DFT results

An In atom (neighbours O at 2.03, 2.06 and 2.10 Å; nearest metal Zn at 2.70 Å; 3.54 Å from the defect) with the most spin in its sphere at an O vacancy holding one H (charge 0; as H on metal; the missing O was bonded to 2 In and 1 Zn; nearest metals Zn at 1.8 Å, In at 1.8 Å, In at 3.3 Å, Ga at 3.5 Å and In at 3.5 Å) in amorphous indium gallium zinc oxide with an atomic ratio of In:Ga:Zn = 4:2:3 was studied in LAK on r2SCAN geometries (remark: a learned potential made the glass; it may ionize in a larger cell; this form is never the stable one in HSE06), where its s-projected atomic spin population (PAW sphere) equals 0.153 electrons, its atomic p spin population (PAW sphere) equals 0.091 electrons and its spin-up minus spin-down d occupation in the atom's PAW sphere equals -0.004 electrons.
Within HSE06 on r2SCAN geometries, an In atom (neighbours O at 2.11, 2.18, 2.21, 2.21, 2.22 and 2.53 Å; nearest metal Zn at 2.91 Å; 3.64 Å from the defect) at an O vacancy with one H 3.6 Å away (charge 0; as H on metal; the missing O was bonded to 2 In and 2 Zn; the metals nearest to the vacant site are In at 1.9 Å, In at 2.2 Å, Zn at 2.3 Å, Zn at 2.5 Å and In at 3.5 Å) in amorphous indium gallium zinc oxide with an atomic ratio of In:Ga:Zn = 1:1:4 (remark: a learned potential made the glass; it may ionize in a larger cell; this form is never the stable one in HSE06) is found to have a s-projected atomic spin population (PAW sphere) of 0.001 electrons, an atomic p spin population (PAW sphere) of 0.001 electrons and a spin-up minus spin-down d occupation in the atom's PAW sphere of 0.000 electrons.
An O atom (neighbours Ga at 1.85 Å (which has 4 O), Zn at 1.98 Å (4 O), Zn at 2.00 Å (3 O), Zn at 2.27 Å (5 O); 5.92 Å from the defect) at an O vacancy holding one H (charge 0; as H on metal; the missing O was bonded to 2 Ga and 1 Zn; nearest metals Ga at 1.9 Å, Ga at 2.0 Å, Zn at 3.4 Å, Ga at 3.7 Å and Ga at 3.7 Å) in amorphous Ga-Zn oxide (Ga:Zn = 1:1) was studied in HSE06 on r2SCAN geometries (remark: a learned potential made the glass; this form is never the stable one in HSE06), where its s-projected atomic spin population (PAW sphere) equals 0.006 electrons and its atomic p spin population (PAW sphere) equals 0.039 electrons.
An In atom (neighbours O at 2.10, 2.13, 2.17, 2.21, 2.24 and 2.53 Å; nearest metal Ga at 3.02 Å; 5.0 Å from the defect) at an O vacancy with one H 3.4 Å away (charge 0; as H on metal; the missing O was bonded to 2 In and 2 Ga; the metals nearest to the vacant site are Ga at 1.9 Å, In at 2.0 Å, Zn at 2.2 Å, Ga at 2.9 Å and Zn at 3.7 Å) in amorphous indium gallium zinc oxide with an atomic ratio of In:Ga:Zn = 3:2:1 was studied in LAK on r2SCAN geometries (remark: a learned potential made the glass; this form is never the stable one in HSE06), where its s-projected atomic spin population (PAW sphere) equals 0.003 electrons, its atomic p spin population (PAW sphere) equals 0.001 electrons and its spin-up minus spin-down d occupation in the atom's PAW sphere equals 0.000 electrons.